## ordered In₀.₅Al₀.₅Sb (P3m1), -1.5% equibiaxial strain in (0001), other strain components zero
WC results
remark: doubtful
effective mass of electrons: 0.15 mₑ

## TiSiO₄ (C2), +1% (001) biaxial strain
DFT-PBE results
remark: doubtful
effective mass of electrons: 6.83 mₑ

## ordered GaP₀.₄As₀.₆ (R3m), -4.5% equibiaxial strain in (0001), other strain components zero
DFT-PBE results
remark: doubtful
effective mass of electrons: 0.07 mₑ

## GeSi₂O₆ (C2), +1.2% uniaxial deformation along [100]
DFT-PBE results
effective mass of electrons: 0.54 mₑ

## ScAlO3 (R32)
revPBE results
remark: doubtful
effective mass of electrons: 1.89 mₑ

## BaZnFeH6 (F-43m)
DFT (LDA) results
remark: doubtful
effective mass of electrons: 1.10 mₑ

## SnGeSeTe (R3m), -1% biaxial strain in the (11-20) plane
DFT (LDA) results
remark: doubtful: the gap is so narrow that the bands may be inverted
effective mass of electrons: 0.33 mₑ

## Cd₃MgS₂Se₂ (Amm2)
DFT-r2SCAN results
effective mass of electrons: 0.16 mₑ

## Sn2GeSiO8 (I-4)
DFT-PBEsol results
effective mass of electrons: 0.21 mₑ

## AlScLu₂O₆ (I4/m), at 16 GPa
DFT-PBE results
effective mass of electrons: 0.84 mₑ

## BaPO₃ (P2₁/c), +3% uniaxial deformation along [100]
DFT-PBE results
effective mass of electrons: 1.36 mₑ

## BaSrZrPbO6 (Pmmm)
DFT-PBE results
effective mass of electrons: 0.29 mₑ